- LiNbO3-type MgTiO3 [R3c], ion: O, by: vacancy, directions: 1: a learned potential (on structures that it relaxed and DFT didn't) O vacancy migration barrier from a machine-learned potential 0.98 eV
- CaUO4 [R-3m], ion: O, by: vacancy: the learned potential PET-OMat (on structures that it relaxed and DFT didn't) O vacancy migration barrier from a machine-learned potential 0.14 eV, O vacancy migration barrier for 3D diffusion (machine-learning potential) 3.22 eV